Computed values

r2SCAN run on Ba2PdZn2 (C2/m) finished: real part of the dielectric function at 633 nm = -9.1, dielectric loss factor ε″ at 633 nm wavelength = 11
r2SCAN run on Ba2AgZn3 (Cm) finished: modulus of rigidity = 9.7 GPa, elastic modulus (E) = 26.4 GPa, transverse contraction ratio = 0.36, ρ_calc = 6.07 g/cm3, B = 32.2 GPa, AU = 1.1